Task: estimate the r2SCAN+rVV10 result for SrAg2GeSe4 (space group Pmn21).
Answer: volume 26.9 Å³/atom

Task: estimate the r²SCAN result for tetragonal AgGaAl₂ (space group P4/mmm).
Answer: CIELAB lightness 93, a* 1, b* -1 and CIELAB chroma C* 1

Q: What does r²SCAN give for HfW3Fe8 (space group P3m1)?
A: The Hf-site V_zz is 0.59 ×10²¹ V/m², the EFG asymmetry parameter η at the Hf site is 0.00, the magnitude of C_Q(Hf) is 48.4 MHz and the position of the highest-frequency peak in the hafnium NQR spectrum is 10.4 MHz.

Q: What does r2SCAN + SOC give for rhombohedral CsTlAl₂Cl₈ (space group R3̄)?
A: The valence-band spin splitting Δ_v is 0.00 meV, the linear spin-splitting coefficient for holes is 0.00 eV Å, the spin-splitting energy ΔE (CB) is 0.00 meV and the conduction-band spin-splitting coefficient α is 0.00 eV Å.

Task: estimate the r²SCAN result for the 193Ir Mössbauer spectrum of orthorhombic IrAlSi (space group Amm2).
Answer: mean IS (vs. metallic Ir) 0.94 mm/s

Q: What does r2SCAN+U give for triclinic BaCo(SO₄)₂ (space group P1̄)?
A: The stiffness coefficient c44 is 28.0 GPa, the stiffness coefficient c55 is 27.3 GPa, the stiffness coefficient c66 is 32.3 GPa, the stiffness coefficient c14 is 0.2 GPa, the stiffness coefficient c15 is 10.4 GPa and the stiffness coefficient c16 is -14.6 GPa.

Task: estimate the HSE result for monoclinic Li₂CrV₃O₈ (space group C2/c).
Answer: magnitude of the largest Cr magnetic moment within atomic spheres 2.42 μB and magnitude of the largest V magnetic moment within atomic spheres 1.42 μB

Q: What does r²SCAN give for tetragonal AgCu₂SbS₄ (space group I4̄2m)?
A: The shear modulus G is 21.8 GPa, the modulus of elasticity is 59.3 GPa, the Poisson ratio is 0.36, the calculated density is 4.83 g/cm^3, the B is 69.2 GPa and the universal anisotropy factor A_U is 0.86.

Task: estimate the r²SCAN result for orthorhombic HfTe (space group Pnma).
Answer: absorption cross section per particle volume (C_abs/V) for a small sphere immersed in water, 400 to 700 nm 12 μm²/μm³ and absorption cross section per particle volume (C_abs/V) for a small sphere immersed in water, 700 to 1350 nm 5.0 μm²/μm³

Q: What does r²SCAN give for monoclinic ZrTi₂NiPd₃As₄ (space group Pm)?
A: The Bader volume averaged over Zr sites is 13.4 Å3, the Bader volume averaged over Ti sites is 10.7 Å3, the Bader volume averaged over Ni sites is 12.7 Å3, the Bader volume averaged over Pd sites is 17.8 Å3 and the Bader volume averaged over As sites is 20.5 Å3.

Q: What does r2SCAN + SOC give for trigonal NaAgPdF₆ (space group P3̄1c)?
A: The valence-band spin splitting Δ_v is 0.00 meV, the linear spin-splitting coefficient for holes is 0.00 eV Å, the spin-splitting energy ΔE (CB) is 0.00 meV and the conduction-band spin-splitting coefficient α is 0.00 eV Å.

Q: What does r2SCAN+rVV10 give for rhombohedral La₅Y₃Se₈ (space group R3̄m)?
A: The ρλ product along the least favorable axis is 14.5 ×10⁻¹⁶ Ω m².

Q: What does r²SCAN give for cubic AgCu₇F₁₂ (space group Im3̄)?
A: The F atomic magnetic moment μ(F) is 0.06 μB.

Task: estimate the r2SCAN+rVV10 result for orthorhombic Y₄SbAs₂ (space group Cmcm).
Answer: heat of formation -1.43 eV/atom

Q: What does r²SCAN give for monoclinic Mn₂ZnGa₂ (space group C2/m)?
A: The bulk elastic modulus is 72 GPa.

Q: What does HSE give for rhombohedral BaMg(SO₄)₂ (space group R3̄)?
A: The calculated direct band gap is 8.23 eV and the calculated band-gap energy (incl. SOC) is 8.15 eV.

Task: estimate the r²SCAN result for trigonal ordered Hf₀.₂₅Ti₀.₇₅As (space group P3m1).
Answer: average imaginary part of the interband relative permittivity (800–2500 nm) 37

Task: estimate the r²SCAN result for tetragonal HfRhIrGa (space group I4̄m2).
Answer: absorption cross section per particle volume (C_abs/V) for a small sphere immersed in water, 400 to 700 nm 13 μm²/μm³ and absorption cross section per particle volume (C_abs/V) for a small sphere immersed in water, 700 to 1350 nm 3.0 μm²/μm³

Task: estimate the r²SCAN result for orthorhombic Ag₂Au₂Al (space group Cmc2₁).
Answer: optical dielectric constant (real part, 633 nm) -16 and imaginary part of the dielectric function at 633 nm 14

Q: What does r²SCAN give for monoclinic Mg₁₂Au₂Ga₅ (space group C2/m)?
A: The heat of formation is -0.20 eV/atom.

Q: What does r²SCAN give for monoclinic Ag₂AuF₈ (space group C2/m)?
A: The ρλ product along the least favorable axis is 172 ×10⁻¹⁶ Ω m².

Q: What does r2SCAN+rVV10 give for monoclinic Ba₄AsPI₂ (space group P2/m)?
A: The volume is 40.6 Å³/atom.

Task: estimate the r²SCAN result for trigonal Ca₃Pd₂Zn₂P₄ (space group P3̄m1).
Answer: width of the photon-energy range with hyperbolic dispersion 0.47 eV and average imaginary part of the interband relative permittivity (800–2500 nm) 5.1

Q: What does r²SCAN give for hexagonal Zr₂VIr₃ (space group P6₃/mmc)?
A: The Zr-site V_zz is 1.82 ×10²¹ V/m², the EFG asymmetry parameter η at the Zr site is 0.00, the magnitude of C_Q(Zr) is 7.74 MHz, the position of the highest-frequency peak in the zirconium NQR spectrum is 2.32 MHz, the V-site V_zz is -4.42 ×10²¹ V/m² and the EFG asymmetry parameter η at the V site is 0.00.